Calculated properties

We ran SevenNet-l3i5 (machine-learned potential) on a neutral vacancy on the Ag sublattice in delafossite AgAlO2 in R-3m, rhombohedral (28-atom supercell, referenced to the pure elements) and found that its formation energy is 0.65 eV.
When a Ga2NiSe4(101) slab in I-42m, tetragonal (14.8 Å thick film) is calculated with DFT-PBE, the surface energy is 0.38 J/m2.
We ran revTPSS on Cs2Ge2ICl2Br3 in P1 (remark: doubtful: it includes the strain energy of another functional's geometry) and found that its formation energy is -1.20 eV/atom.
When a 2D sheet of ordered SnSe1.5S0.5 is calculated with DFT-HSE06, the ionization energy is 6.70 eV.
When OSn (P4/nmm) is measured, the ionisation energy is 4.65 eV (film, p-type, measured in air, photoelectron spectroscopy in air). When a 2D sheet of α-OSn in P4/nmm, tetragonal (2L) is calculated with PBE+D3(BJ), the ionization energy is 4.52 eV.
We ran DFT-PBEsol on a neutral C interstitial defect in Fe3Mn in Pm-3m, cubic (simulation box of 32 atoms) and found that its density of states within about 0.4 eV of the Fermi level is 1.456 states/eV per atom, its largest spin moment on one atom is 0.003 μB and its spin polarisation near the Fermi level is -0.03 %.
When a chalcopyrite CuInSe2(110) slab in I-42d, tetragonal (4.1 Å thick film) is calculated with PET-OMat-S (machine-learned potential), the surface energy is 0.28 J/m2.
We ran r2SCAN+rVV10 on neutral antisite Mo on the Al sublattice (next to 8 Al and 4 W) in Al5CuMoW in P4/mmm, tetragonal (simulation box of 32 atoms) and found that its density of states within about 0.4 eV of the Fermi level is 0.261 states/eV per atom.
When substitutional Bi on the Sn site in dolomite-type B2O6SnSr (1 in every 4 substituted) is calculated with DFT-r2SCAN, the substitution energy is 3.19 eV.
When a neutral vacancy on the Mo sublattice (next to 3 Se and 3 Te) in MoSSeTe2W in P3m1, trigonal (simulation box of 36 atoms) is calculated with rev-vdW-DF2, the mean outward shift of the defect site's first shell of neighbours is -0.041 Å and the largest shift of a host atom is 0.180 Å.
When WMn in Cmmm is calculated with PET-OMat-S (machine-learned potential), the volume is 13.9 Å³/atom.
When a N2ScY(110) slab in P4/mmm, tetragonal (11.7 Å thick film) is calculated with AM05 (remark: doubtful: it includes the strain energy of another functional's geometry), the surface energy is 1.04 J/m2.
When a neutral vacancy on the Al sublattice in AlAs3GaIn in P3m1, trigonal (24-atom supercell, referenced to the pure elements) is calculated with DFT-PBEsol (remark: doubtful), the formation energy is 3.42 eV.
When Br4N4Nb3Ta in P3m1, trigonal is calculated with PBE+D3(BJ), the formation energy is -0.56 eV/atom.
When Mg3PbO4 in I4mm is calculated with PBE+D3(BJ), the volume is 16.4 Å³/atom.
We ran DFT-PBEsol on the (100) surface of Co2InSb in C2/m (18.1 Å film) and found that its mean distance to the nearest neighbour is 2.510 Å, its distance between the film's outermost nuclei is 16.52 Å and its shortest distance between two atoms is 2.450 Å.